- a free-standing (011) film of 7 cation layers cut from monoclinic (P21/c) Hf0.5Zr0.5O2, Hf and Zr in alternate planes, bare: r²SCAN on r²SCAN+rVV10 geometries (remark: not checked against measurements) γ_surf (mean of both faces) 1.80 J/m², energy difference E − E_m (m: bulk monoclinic P21/c phase) 603.3 meV per cation, unsigned vacuum potential jump ΔV_vac between opposite faces 0.40 eV
- clean 2×1-reconstructed Si(001) surface, band of the bend of SiH bonded to three Si (2 modes per cell) at the reacting site after the step SiHCl3(g) → SiCl3* + H* (at the two atoms of one dimer (bare Si and bare Si)), cell area 2.4 nm²: GGA-PBEsol (remark: not checked against measurements; the product may have lower forms) out-of-plane IR intensity per cell 9.3 km/mol
- rock-salt MgO Σ3 (441)/(225)[1-10] asymmetric tilt grain boundary: r²SCAN (remark: from thin grains and few k-points, so it can be tenths of an eV off; the two grains' band edges are offset, which narrows the gap) E_HOMO − E_VBM,bulk 0.84 eV, lowest empty level referenced to the bulk CBM -1.21 eV
- bare Cu(111) facet, reaction MoCl3* → MoCl2* + Cl* (further dissociation; following MoCl5 → MoCl4* + Cl* and then MoCl4* → MoCl3* + Cl*; the grafted Mo is bonded to four Cu of the surface), 0.88 nm² surface cell: r²SCAN+rVV10 (remark: not checked against measurements) reaction energy (ΔE_rxn) 0.14 eV, reaction energy to the product, at the best site found 0.03 eV
- a-In–Ga–Zn–O with cation ratio In:Ga:Zn = 1:1:4, O atom (bonded to 4 Zn; 3.17 Å from the defect) at an O vacancy holding two H (charge +2; as one H on metal and a hydroxyl; the missing O was bonded to 2 Ga and 1 Zn; nearest metals Ga at 1.8 Å, Zn at 1.9 Å, Ga at 2.0 Å, Ga at 3.2 Å and Ga at 3.4 Å): LAK on r²SCAN geometries (remark: such values missed their lab check; a learned potential made the glass) oxygen-17 quadrupolar coupling C_Q -2.56 MHz
- W (110), bare, reaction Zr(NMe2)4 → C8H23N4Zr* + H* (by C-H scission; Zr(NMe2)4 = tetrakis(dimethylamido)zirconium) at a full inhibitor layer of aniline (bound by aniline → C6H6N* + ½ H2; 2.0 per nm²), less one molecule per cell,, 1.48 nm² supercell: optB88-vdW//r²SCAN+rVV10 (remark: not checked against measurements; from a constrained structure, not a true saddle) apparent activation energy relative to the separated reactants -1.99 eV, activation barrier from the adsorbed state 0.36 eV, ΔE_TS, inhibited minus uninhibited surface, each at its best site 1.10 eV
- reaction Mo(C6H6)* → Mo(cyclo[CCHCHCHCHCH])* + H* on Mo(111): RPBE//rev-vdW-DF2 (remark: this method puts whole depositions too far uphill) energy change of the surface reaction, each species adsorbed on its own 0.25 eV
- hydroxylated m-ZrO2(-111) with 4.5 bridging OH/nm², MoO2Cl2 adsorbed on a full inhibitor layer of butanethiol (bound by BuSH + OH* → C4H9S* + H2O; 3.0 per nm²), 1.33 nm² supercell: transition-state theory on r²SCAN+rVV10 (remark: not checked against measurements; with estimated vibrations) log10(A_des / s⁻¹) for molecular desorption at 400 °C 18.7
- C6H6 on the Si-terminated C49-TiSi2(021) surface (a < c < b): detailed balance with unit sticking on rev-vdW-DF2 (remark: this method missed its lab check on binding energies) log10 k_des (s⁻¹) at 200 °C 10.6, log10 k_des (s⁻¹) at 300 °C 11.3, log10 k_des (s⁻¹) at 400 °C 11.8
- the aqueous cleavage of the Si-H bond of SiH2(GeH3)-H (a cluster model of SiGe) by water, 3 further explicit waters, in pure water, direct path with no adduct: ωB97M-V/SMD//B3LYP-D4 (remark: this method missed its lab check) electronic energy of the reactant complex relative to the isolated reactants -17.1 kJ mol⁻¹, electronic energy of the transition state relative to the separated reactants (Si-O forms, Si-H breaks and 4 H transfers) 90.6 kJ/mol, ΔE_el(separated reactants → product complex) -54.7 kJ mol⁻¹
- single O2 molecule in an interstitial position in amorphous 2:1 In-Ga oxide, void-adjacent site where it sits as triplet O2 in charge state 0, one O not bonded to any metal, the other bonded to In at 2.62 Å: HSE06 (relaxed in HSE06) (remark: a learned potential made the glass; not checked against measurements, and a related check on crystals missed; one site in one model; the glass itself moved as HSE06 relaxed it) transition level ε(0/−2) measured down from the CBM 0.79 eV, transition level ε(0/−1) measured down from the CBM 0.76 eV, transition level ε(−1/−2) measured down from the CBM 0.81 eV
- wurtzite gallium nitride (P63mc, No. 186), Cl(i) center, at the global minimum of its migration energy profile: r²SCAN (remark: a rival form or path lies close; not checked against measurements) charge-state -1 relaxation volume, Fermi level pinned to the valence band edge 21.5 Å3, trace of the relaxation volume tensor for q = -1, E_F at the CBM 15.8 Å3
- InGaZnO4 quenched into the amorphous state at 270 K ps⁻¹, metal with a share of the trapped electrons at an O vacancy holding one H (charge -1; with two electrons trapped on metals): HSE06 ΔSCF on r²SCAN geometries (remark: not checked against measurements; a learned potential made the glass; without the cell's charged background, about 0.2 eV higher per unit of positive charge; most sites may ionize in a larger cell; some sites aren't minima in HSE06; most sites include a lasting rearrangement of the glass; most sites are probably less stable than at charge +1) mean In 3d core-level binding-energy shift over 25 In sites (relative to the In mean in the defect-free film) -0.42 eV, minimum In 3d core-level binding-energy shift over 25 In sites (relative to the In mean in the defect-free film) -1.20 eV, In 3d core-level binding energy shift relative to the In average in the defect-free film (maximum over 25 sites where the atom is In) 0.46 eV, In 3d XPS binding-energy shift from the element's average in the defect-free film (mean over the 9 sites 3-fold coordinated by O) -0.40 eV, In 3d XPS binding-energy shift from the element's average in the defect-free film (mean over the 8 sites 4-fold coordinated by O) -0.51 eV, In 3d XPS binding-energy shift from the element's average in the defect-free film (mean over the 6 sites 5-fold coordinated by O) -0.51 eV
- gas-phase ion-pair formation e⁻ + SMe → CH3⁺ + S⁻ + e⁻, parent molecule: methanethiyl radical: r²SCAN-D4//ωB97X-D3(BJ) (remark: not checked against measurements) thermochemical threshold at 0 K 11.07 eV
- a-In–Ga–Zn–O with cation ratio In:Ga:Zn = 5:1:6, O atom (bonded to 1 Ga and 3 Zn; 2.60 Å from the defect) at interstitial H (charge -1; as a hydroxyl; nearest metals Zn at 2.5 Å, In at 2.6 Å, In at 2.6 Å, Ga at 2.7 Å and Zn at 2.9 Å): LAK on r²SCAN geometries (remark: such values missed their lab check; a learned potential made the glass; it may ionize in a larger cell; metals trap two of the electrons, and in HSE06 such forms are almost never as stable as charge +1) oxygen-17 quadrupolar coupling C_Q -2.59 MHz
- splitting of chemisorbed or physisorbed COOH into CO* + OH* on aluminum-terminated θ-CuAl2(001): RPBE//rev-vdW-DF2 (remark: not checked against measurements) energy change of the surface reaction, each species adsorbed on its own -0.39 eV
- asymmetric 33.6° grain boundary (-2 -13 5)/(-3 -3 2) (Σ33) in fcc Ir: LAK + Landauer transport (remark: the same calculation in r2SCAN missed its lab check) Sharvin-corrected specific resistance 0.729 fΩ m², R̄ (incident from (-2 -13 5) grain) 60.0 %, R̄ (incident from (-3 -3 2) grain) 57.5 %, conductance per area from the Landauer formula 0.8061 ×10¹⁵ S/m²
- the reaction N2H4* → 2 NH2* on Ru(0001) precovered with 0.6 cymene per nm², 1.59 nm² cell, cymene: p-cymene: RPBE//rev-vdW-DF2 (remark: any barrier to entering the layer is left out) transition-state energy referenced to the vapour-phase reactant -0.19 eV
- (0001) face of beta-Si3N4 carrying 6.0 NH2 sites and 6.0 NH sites per nm², band of the rock of NH2 bonded to Si (4 modes per cell) at the reacting site before the step N-H* + Hf(MeCp)2Me(OMe) → N-Hf(MeCp)2(OMe)* + CH4, cell area 1.5 nm²: r²SCAN+rVV10 (remark: such values missed their lab check in r2SCAN+rVV10) harmonic vibrational frequency of the band's lowest mode 854 1/cm, harmonic frequency ω of the band's highest-frequency mode 897 1/cm, harmonic vibrational frequency for an electric field normal to the surface 885 1/cm, harmonic frequency for in-plane polarization 870 1/cm
- a vacancy of W in free-standing monolayer WSSe (Janus 2H): HSE (remark: not checked against measurements) E^f[D^0] with bcc W as the W reservoir 6.59 eV
- amorphous Si2N2O surface model with NH2, OH and NH groups at respective areal densities of 1.7, 3.4 and 3.4 nm⁻², reaction N-H* + RuO4 → N-RuO3(OH)*, 1.18 nm² supercell: optB88-vdW//r²SCAN+rVV10 (remark: r2SCAN+rVV10 missed its lab check on barriers; its edge-sharing tetrahedra may be unusually reactive; one patch of a glass that a learned potential made; the slab has a lower form) apparent activation energy relative to the separated reactants 0.73 eV
- wurtzite AlN alloyed with Zn and Ta at 16.7% and 8.33% of the cation sites, respectively, σ = 0, single SQS configuration, Al36Zn8Ta4N48: GGA-PBEsol static dielectric tensor component ε_11 = ε_22 at constant strain (3 ∥ c) 9.55, static relative permittivity ε_r along c at constant strain 11.53
- α-quartz silica (P3221, No. 154), (Al(Si)–H(i)) defect complex, charge -1, spin 1/2, about C1 symmetry, nucleus: Al with 4 O at 1.72 to 1.73 Å, part of the defect, 2.44 Å from the atom with the most spin: DD-PBE0 on HSE06 geometries (remark: this charge is never the stable one; the isotropic part lacks core polarization) isotropic hyperfine parameter a for ²⁷Al -6.83 MHz, axial part b of the aluminum-27 hyperfine interaction (A∥ = A_iso + 2b) 0.88 MHz
- a-In–Ga–Zn–O with cation ratio In:Ga:Zn = 2:1:1, In atom (neighbours O at 2.11, 2.12, 2.14 and 2.16 Å; nearest metal Zn at 2.84 Å; 1.92 Å from the defect) with the most spin in its sphere at an O vacancy (charge +1; the missing O was bonded to 3 In and 1 Zn; nearest metals In at 1.9 Å, Zn at 2.2 Å, In at 2.3 Å, In at 2.4 Å and Ga at 3.3 Å): LAK on r²SCAN geometries (remark: a learned potential made the glass; this form is never the stable one in HSE06) spin-up minus spin-down s-electron count in the atomic PAW sphere 0.099 electrons, n_p↑ − n_p↓ within the atomic PAW sphere 0.081 electrons, atomic d spin population ρ_d within the PAW radius 0.005 electrons